According to r²SCAN+rVV10, the (100) surface of SiTeS [P21/c] (ending in Te over S) has a surface energy σ of 0.12 J m⁻².
According to r2SCAN, the BaIr2B2 (103) surface [I4/mmm] (half a plane of Ba termination above B) has a surface energy σ of 1.44 J m⁻².
According to r2SCAN, the Sr6CaZr(BO3)6 (11-20) surface [R-3] (O termination above half a plane of Sr and Sr) has a surface energy σ of 0.92 J m⁻².
At the r2SCAN level, the half-Heusler LiCdAs (110) surface (LiCdAs termination above LiCdAs) shows a surface energy σ of 0.58 J m⁻².
According to r2SCAN, the (010) surface plane of silver metagermanate (Ag2GeO3) [P212121] (O termination above O and AgGe) has a surface energy σ of 0.86 J m⁻².
According to r2SCAN, the (010) surface plane of copper germanium selenide (Cu2GeSe3) [Cc] (CuGeSe2 termination above Cu2Se2) has a surface energy σ of 0.41 J m⁻².
At the r²SCAN+U level, the InAlVF6 (2-1-14) surface [P312] (F termination above InAlVF4) shows a surface energy σ of 0.39 J m⁻².
According to r²SCAN+rVV10, the Al2Te5 (10-1) surface [C2/m] (half a plane of Te termination above Te and Te) has a surface energy σ of 0.21 J m⁻².
According to r²SCAN+rVV10, the C11H10Cl2CuIN2S2 (1-10) surface [P-1] (H termination above HI) has a surface energy σ of 0.10 J m⁻².
At the r2SCAN level, the (010) surface plane of bismuth scandate (BiScO3) [C2/m] (BiScO3 termination above BiScO3) shows a surface energy σ of 0.68 J m⁻².
At the r2SCAN level, the Mg3WO6 (21-34) surface [R-3] (MgO termination above MgO2 and MgW2O5) shows a surface energy σ of 1.29 J m⁻².
At the r2SCAN level, the SrCa3Sn2 (010) surface [Pmc21] (Ca termination above Sn) shows a surface energy σ of 0.67 J m⁻².